{"compound": "Ge3Si7Sn2", "space_group": "No. 8", "method": "SevenNet-l3i5 (machine-learned potential)", "formation energy from the elements [eV/atom]": 0.09}
{"compound": "cobalt nickel iodide (CoNiI4)", "space_group": "No. 12", "system": "two-dimensional crystal, 2 layers thick", "method": "rev-vdW-DF2", "mean nearest-neighbour distance [Å]": 2.657, "separation of the outermost nuclei along the surface normal [Å]": 9.410, "mean interlayer distance [Å]": 6.437}